Calculations on the reaction [C4H7O]* + Hf(NMe2)4 → NMe2* + [C4H7O]Hf(NMe2)3* (Hf(NMe2)4 = tetrakis(dimethylamido)hafnium) at a full inhibitor layer of butanal (bound by butanal → C4H7O* + H*; 3.8 per nm²) on clean C54-TiSi2(001) (1.57 nm² cell) with optB88-vdW//r2SCAN+rVV10 (remark: not checked against measurements; from a constrained structure, not a true saddle; the slab has a lower form) yield a TS energy relative to separated reactants of 0.43 eV and an energy barrier with respect to the adsorbed state of 1.73 eV.
Calculations on the reaction Mo(NtBu)2(NMe2)2 → Mo(NtBu)2(NMe2)* + NMe2* (Mo(NtBu)2(NMe2)2 = bis(tert-butylimido)bis(dimethylamido)molybdenum) at a full inhibitor layer of pyridine (bound by pyridine → C5H4N* + ½ H2; 4.6 per nm²), less one molecule per cell, on bare Mo(110) (1.54 nm² cell) with optB88-vdW//r2SCAN+rVV10 (remark: not checked against measurements; from a constrained structure, not a true saddle; the top may be a constrained point on the way into the layer) yield a TS energy relative to separated reactants of 1.25 eV and a shift of the transition-state energy by the inhibitor, inhibited less uninhibited surface, each at its best site of 5.27 eV.
Calculations on the reaction [C4H9S]* + HfCl4 → Cl* + [C4H9S]HfCl3* at a full inhibitor layer of butanethiol (bound by BuSH → C4H9S* + H*; 4.4 per nm²) on NiSi(010) (bare, space group Pnma, shortest axis b) (1.13 nm² cell) with rev-vdW-DF2//r2SCAN+rVV10 (remark: not checked against measurements; the slab has a lower form) yield a TS energy relative to separated reactants of 0.18 eV and an energy barrier with respect to the adsorbed state of 0.73 eV.
Calculations on the reaction Si-N + H2O → Si-OH + H-N of one molecule with one Si-N bond in a-Si4O5N2 (lowest found in a search over such bonds) with r2SCAN on r2SCAN+rVV10 geometries (remark: barely checked against measurements; a learned potential made the glass; probably about 0.2 eV too low, to judge by coupled cluster on molecules; the attacked bond doesn't fully break) yield a saddle-point energy (isolated molecule + pristine glass taken as zero) of 0.17 eV.
With HSE06-D3(BJ)//r2SCAN+rVV10, we obtain for the reaction O-H* + Mo(cht)(CO)3 → O-Mo(CO)3(cht·H)* (Mo(cht)(CO)3 = tricarbonyl(cycloheptatriene)molybdenum) at a full inhibitor layer of (dimethylamino)trimethylsilane (bound by SiMe3(NMe2) + H* → SiC3H9* + C2H7N; 2.8 per nm²) on amorphous SiO2 with 4.1 OH per nm² (1.45 nm² cell) (remark: not checked against measurements; from a constrained structure, not a true saddle; one patch of a glass that a learned potential made; the slab has a lower form; the true top may be higher) a TS energy relative to separated reactants of 1.88 eV, an energy barrier with respect to the adsorbed state of 2.54 eV and a shift of the transition-state energy by the inhibitor, inhibited less uninhibited surface, each at its best site of 1.91 eV.
Calculations on the reaction [C4H12NSi]* + Ru(tmm)(CO)3 → [C4H12NSi]Ru(tmm)(CO)2* + CO (Ru(tmm)(CO)3 = tricarbonyl(trimethylenemethane)ruthenium) at a full inhibitor layer of bis(dimethylamino)dimethylsilane (bound by SiMe2(NMe2)2 + H* → SiC4H12N* + C2H7N; 1.9 per nm²) on Ru(0001) surface covered by disordered RuO2 with 3.8 OH/nm² (Ru native-oxide model) (1.57 nm² cell) with rev-vdW-DF2//r2SCAN+rVV10 (remark: not checked against measurements; an unconfirmed saddle; its electronic state is in doubt; one patch of a glass that a learned potential made) yield a TS energy relative to separated reactants of 1.55 eV and an energy barrier with respect to the adsorbed state of 2.02 eV.
Calculations on the reaction O-H* + Hf(NMe2)4 → O-Hf(NMe2)3* + HNMe2 (Hf(NMe2)4 = tetrakis(dimethylamido)hafnium) at a full inhibitor layer of acetic acid (bound by AcOH + OH* → C2H3O2* + H2O; 5.7 per nm²), less one molecule per cell, on wurtzite CoO(0001) with 5.7 bridging OH per nm² (a model of cobalt's native oxide) (1.40 nm² cell) with rev-vdW-DF2//r2SCAN+rVV10 (remark: not checked against measurements; this method nearly closes the oxide's gap) yield a TS energy relative to separated reactants of 0.75 eV, an energy barrier with respect to the adsorbed state of 1.45 eV, a reaction energy from the separated reactants to the adsorbed products of -0.09 eV and a ΔE, separated reactants → separated products of -0.38 eV.
Calculations on the reaction [C5H7O2]* + Mo(MeCp)(CO)2(NO) → [C5H7O2]Mo(MeCp)(CO)(NO)* + CO (Mo(MeCp)(CO)2(NO) = dicarbonyl(methylcyclopentadienyl)(nitrosyl)molybdenum) at a full inhibitor layer of acetylacetone (enol) (bound by Hacac + OH* → C5H7O2* + H2O; 3.6 per nm²), less one molecule per cell, on amorphous Al2O3 with 7.2 OH per nm² (1.11 nm² cell) with HSE06-D3(BJ)//r2SCAN+rVV10 (remark: not checked against measurements; an unconfirmed saddle; one patch of a glass that a learned potential made; the slab has a lower form) yield a TS energy relative to separated reactants of 1.95 eV and an energy barrier with respect to the adsorbed state of 2.63 eV.